compound & symmetry & system & theory & remark & result \\
\hline
ordered MgS$_{0.125}$Se$_{0.875}$ & P3m1 & biaxially strained by -4.5% in the (0001) plane, cell otherwise fixed & SCAN+rVV10 & - & hole effective mass (harmonic mean over directions) 0.774 mₑ \\
Ga$_4$MoVTi & I$\bar{4}$m2 & - & PET-OMAD-S (machine-learned potential) & without LO-TO splitting & ω$_{max}$(Γ) 308 cm⁻¹ \\
Al$_4$NiRhRu$_2$ & P4mm & - & GGA-PBEsol & - & calculated band-gap energy 0.0 eV \\
Ga$_3$CoSc$_3$Ge$_2$ & P$\bar{6}$2m & - & MACE-MPA-0 (machine-learned potential) & - & G$_{VRH}$ 53.32 GPa; aggregate Young's modulus Y (VRH) 135.7 GPa; C11 149.9 GPa; C12 68.35 GPa; C13 72.02 GPa; C33 169.8 GPa \\
CuAg$_2$BaF$_8$ & I$\bar{4}$ & at p = 15 GPa & r²SCAN & - & V/N 12 Å³ per atom \\
Cu9AuSn2 & P4/mmm & on the lattice of Pd9AuSn2 & HISS & - & calculated band-gap energy 0.0 eV \\
SnHgLi$_2$S$_2$Te$_2$ & Fmm2 & - & GGA-PBEsol & doubtful: it relaxed to a cell whose proportions differ from the given one's by over 8% & optical absorption threshold at 10 per micron 1.857 eV; reflectivity at 589 nm 33.47 %; refractive index n (λ = 589 nm) 3.461; extinction coefficient κ (λ = 589 nm) 0.953; refractive index n (λ = 193 nm) 1.788; extinction coefficient κ (λ = 193 nm) 1.943 \\
Ru4Cu3Al3 & Cm & +1.6% biaxial strain in the (001) plane & r²SCAN & - & longest Ru–neighbour distance in the first coordination sphere 2.936 Å; lattice strain perpendicular to the (001) planes -2.013 % \\
TiW2NiSi4 & Pm & +2.4% uniaxial strain along [010] & r²SCAN & - & V/N 14 Å³ per atom \\
Mn4Co8SnPb3 & Pm-3m & +1.6% uniaxial strain along [001] & SCAN+rVV10 & - & calculated band-gap energy 0.0 eV \\
Ni6IrPt & P4/mmm & - & GGA-PBEsol & - & calculated band-gap energy 0.0 eV \\
ZnNiCo$_2$Sc$_4$ & R$\bar{3}$m & - & optB88-vdW+SOC & - & density of electronic states g(E) within roughly 0.2 eV on either side of the Fermi level 0.722 states/eV per atom \\